In4Pb (space group P-3m1) / PBEsol+D3 / DOS within ~0.2 eV of E_F 0.438 states/eV per atom
rhombohedral PdPt3GeSi3 (space group #160) / HSE / DOS within ~0.2 eV of E_F 0.113 states/eV per atom
D019 Ni3Sn / GGA-PBEsol / DOS within ~0.2 eV of E_F 0.579 states/eV per atom
tetragonal Zr2AuAl (space group #139) / SCAN+rVV10 / DOS within ~0.2 eV of E_F 0.879 states/eV per atom / mean Fermi velocity ⟨v_F⟩ 4.176 10⁵ m/s
Pt2Zr2O (space group P4/mmm) / r²SCAN / DOS within ~0.2 eV of E_F 0.660 states/eV per atom / Voigt–Reuss–Hill shear modulus 35.86 GPa / E_Hill 101.3 GPa / C11 309.1 GPa / C12 142.0 GPa / C13 130.2 GPa
orthorhombic ZrGe (space group #62), (001) biaxial strain, ε = -1.5% / WC / DOS within ~0.2 eV of E_F 0.232 states/eV per atom
tetragonal Co2AgCu3 (space group #123) / PBEsol+SOC / DOS within ~0.2 eV of E_F 0.952 states/eV per atom / largest on-site spin moment 1.661 μ_B / maximum absolute local orbital moment 0.108 μ_B
CrV2Te4 (space group Cm) / r²SCAN / DOS within ~0.2 eV of E_F 0.448 states/eV per atom / degree of spin polarisation around E_F 23.40 % / largest on-site spin moment 3.139 μ_B
tetragonal LuFeC2 (space group #129) / r²SCAN / DOS within ~0.2 eV of E_F 0.417 states/eV per atom / degree of spin polarisation around E_F -24.72 % / largest on-site spin moment 2.200 μ_B
orthorhombic AuIn5 (space group #65) / SCAN+rVV10 / DOS within ~0.2 eV of E_F 0.461 states/eV per atom
orthorhombic FePdNi (space group #38) / GGA-PBEsol / DOS within ~0.2 eV of E_F 0.813 states/eV per atom / degree of spin polarisation around E_F -68.66 % / largest on-site spin moment 2.897 μ_B
hexagonal TaSn2 (space group #181) / r²SCAN / DOS within ~0.2 eV of E_F 0.479 states/eV per atom
RhCo2Ir2Al5 (space group P4/mmm), on the lattice of RhCo2Ni2Al5 / TM / DOS within ~0.2 eV of E_F 0.190 states/eV per atom / degree of spin polarisation around E_F 39.27 % / largest on-site spin moment 0.445 μ_B
tetragonal TaAu5 (space group #123), uniaxially strained by +1.5% along [100], zero transverse strain / LAK / DOS within ~0.2 eV of E_F 0.407 states/eV per atom
Pt2ZnSi2 (space group C2/m) / r²SCAN / DOS within ~0.2 eV of E_F 0.265 states/eV per atom / Voigt–Reuss–Hill shear modulus 64.51 GPa / E_Hill 170.6 GPa / isotropic Poisson ratio (VRH) 0.322 / longitudinal wave velocity of the polycrystalline aggregate 4.821 km s⁻¹ / transverse elastic wave velocity in the polycrystal 2.469 km s⁻¹
trigonal NbVS2Se2 (space group #164) / DFT-LDA / DOS within ~0.2 eV of E_F 0.602 states/eV per atom / degree of spin polarisation around E_F -0.70 % / largest on-site spin moment 0.168 μ_B
tetragonal Hf7Mo (space group #123) / r2SCAN+SOC / DOS within ~0.2 eV of E_F 1.403 states/eV per atom
BaAu2Si (space group R3m) / GGA-PBEsol / DOS within ~0.2 eV of E_F 0.533 states/eV per atom / mean Fermi velocity ⟨v_F⟩ 5.181 10⁵ m/s
Ni5AuIn2 (space group I4/mmm), on the lattice of CoNi5In2 / r2SCAN-L / DOS within ~0.2 eV of E_F 0.750 states/eV per atom / degree of spin polarisation around E_F -40.94 % / largest on-site spin moment 0.189 μ_B
tetragonal VRhAu (space group #107) / revTPSS / DOS within ~0.2 eV of E_F 0.911 states/eV per atom / mean Fermi velocity ⟨v_F⟩ 2.287 10⁵ m/s
CdO (space group Fm-3m), -1% biaxial strain in the (001) plane / r²SCAN / DOS within ~0.2 eV of E_F 0.038 states/eV per atom / strain energy E_s 2.007 meV/atom / average of the two in-plane principal stresses (tension taken as positive) -2.433 GPa
trigonal GaAlNSb (space group #156) / OFR2 / DOS within ~0.2 eV of E_F 0.320 states/eV per atom / mean Fermi velocity ⟨v_F⟩ 5.200 10⁵ m/s
tetragonal Ti6ZnSn (space group #123), (001) biaxial strain, ε = +0.75% / r²SCAN / DOS within ~0.2 eV of E_F 1.049 states/eV per atom / strain energy E_s 0.845 meV/atom / average of the two in-plane principal stresses (tension taken as positive) 1.251 GPa
Ag5Al3 (space group C2/m) / HISS / DOS within ~0.2 eV of E_F 0.198 states/eV per atom
rhombohedral TaSe2 (space group #160), 6 GPa / LDA (VWN) / DOS within ~0.2 eV of E_F 0.777 states/eV per atom / mean Fermi velocity ⟨v_F⟩ 2.960 10⁵ m/s
CNb2 (space group P-3m1), on the lattice of CV2 / LAK / DOS within ~0.2 eV of E_F 0.485 states/eV per atom / mean Fermi velocity ⟨v_F⟩ 5.143 10⁵ m/s
tetragonal Zr5Mn4Ru (space group #123) / GGA-PBEsol (remark: doubtful) / DOS within ~0.2 eV of E_F 1.011 states/eV per atom / degree of spin polarisation around E_F -55.42 %
NiPt3 (space group P4/nmm) / optPBE-vdW / DOS within ~0.2 eV of E_F 1.614 states/eV per atom / degree of spin polarisation around E_F -10.57 % / largest on-site spin moment 0.561 μ_B
Mo2AlN (space group P63/mmc) / AM05 / DOS within ~0.2 eV of E_F 0.791 states/eV per atom
cubic Zr6GeSb (space group #200), lattice parameters set to Nb6GeSb values / r²SCAN / DOS within ~0.2 eV of E_F 1.020 states/eV per atom
AgAu2InSn2 (space group P-4m2) / r²SCAN / DOS within ~0.2 eV of E_F 0.316 states/eV per atom
tetragonal Pt5Ag (space group #123), (100) biaxial strain, ε = +1.6% / WC / DOS within ~0.2 eV of E_F 1.468 states/eV per atom